{"compound": "SnNbHf", "space_group": "I4mm, No. 107", "method": "OFR2", "enthalpy of formation [eV/atom]": -0.25}